Computed values

At the PBEsol on r²SCAN geometries level, one impact of a neutral 25 eV Ar atom on a-Si$_3$N$_4$ with F and NH (rearranged structure) (incident along the normal, aimed at a point 0.1 Å from the middle of the widest gap between the top atoms, on a line that passes 0.24 Å from H 1.7 Å below the top and 0.37 Å from N 2.5 Å below the top, slab at 0 K, at the moment of the greatest force on the projectile) (remark: not checked against measurements; one trajectory, not a mean; a learned potential made the glass) shows a potential energy V (zero for the slab at rest with the projectile far away) of 7.65 eV.

At the RPBE on r²SCAN geometries level, one impact of a neutral 15 eV Ar atom on clean monoclinic HfO$_2$($\bar{1}$11) surface (incident along the normal, aimed at a point 0.1 Å from the highest Hf atom, on a line that passes 1.69 Å from O at the top and 0.10 Å from Hf 0.9 Å below the top, slab at 0 K, at the moment of the greatest force on the projectile) (remark: not checked against measurements; one trajectory, not a mean) shows a potential energy V (zero for the slab at rest with the projectile far away) of 13.34 eV.

At the RPBE on r²SCAN geometries level, one impact of a neutral 56 eV Ar atom on graphite(0001) surface (incident along the normal, aimed at a point 0.1 Å from the highest C atom, on a line that passes 0.10 Å from C at the top and 1.36 Å from C at the top, slab at 0 K, at the moment of the greatest force on the projectile) (remark: not checked against measurements; one trajectory, not a mean) shows a potential energy V (zero for the slab at rest with the projectile far away) of 24.43 eV.

According to PBEsol on r²SCAN geometries, one impact of a neutral 6.8 eV Xe atom on Pt(111) without adsorbates (incident at 45° from the normal, on a line that passes 1.72 Å from Pt at the top and 1.99 Å from Pt at the top, slab at 0 K, at the moment of the greatest force on the projectile) (remark: not checked against measurements; one trajectory, not a mean) has a potential energy V (zero for the slab at rest with the projectile far away) of 1.66 eV.

At the PBEsol on r²SCAN geometries level, one impact of a neutral 25 eV He atom on W(100) without adsorbates (incident along the normal, on a line that passes 0.53 Å from W at the top and 1.73 Å from W 1.5 Å below the top, slab at 0 K, at the moment of the greatest force on the projectile) (remark: not checked against measurements; one trajectory, not a mean) shows a potential energy V (zero for the slab at rest with the projectile far away) of 18.65 eV.

At the RPBE on r²SCAN geometries level, one impact of a neutral 25 eV Cl atom on rearranged form of amorphous SiO2 with F (incident along the normal, on a line that passes 0.56 Å from F 1.4 Å below the top and 0.92 Å from Si 2.3 Å below the top, slab at 0 K, at the moment of the greatest force on the projectile) (remark: not checked against measurements; one trajectory, not a mean; a learned potential made the glass) shows a potential energy V (zero for the slab at rest with the projectile far away) of 8.92 eV.

At the PBEsol on r²SCAN geometries level, one impact of a neutral 5 eV H atom on single layer of MoS$_2$ (incident along the normal, aimed at a point 0.1 Å from the highest Mo atom, on a line that passes 1.77 Å from S at the top and 1.80 Å from S at the top, slab at 0 K, at the moment of the greatest force on the projectile) (remark: not checked against measurements; one trajectory, not a mean) shows a potential energy V (zero for the slab at rest with the projectile far away) of 4.72 eV.

At the RPBE on r²SCAN geometries level, one impact of a neutral 5 eV Cl atom on bare Si(100), with buckled dimers (p(2×2)) (incident along the normal, on a line that passes 1.79 Å from Si at the top and 0.84 Å from Si 1.4 Å below the top, slab at 0 K, at the moment of the greatest force on the projectile) (remark: not checked against measurements; one trajectory, not a mean) shows a potential energy V (zero for the slab at rest with the projectile far away) of 0.18 eV.

According to PBEsol on r²SCAN geometries, one impact of a neutral 25 eV Ar atom on initially bare Cu(111), after adding 9.1 Cl per nm² (incident along the normal, aimed at a point 0.1 Å from the middle of the widest gap between the top atoms, on a line that passes 0.09 Å from Cu 0.5 Å below the top and 1.39 Å from Cu 2.5 Å below the top, slab at 0 K, at the moment of the greatest force on the projectile) (remark: not checked against measurements; one trajectory, not a mean) has a potential energy V (zero for the slab at rest with the projectile far away) of 15.81 eV.

According to r2SCAN meta-GGA, one impact of a neutral 25 eV Ne atom on GaN(0001), with three Cl for every four top Ga atoms (incident along the normal, on a line that passes 1.42 Å from Cl 1.8 Å above the top and 0.16 Å from Ga 0.1 Å below the top, slab at 0 K, at the moment of the greatest force on the projectile) (remark: not checked against measurements; one trajectory, not a mean) has a potential energy V (zero for the slab at rest with the projectile far away) of 10.25 eV.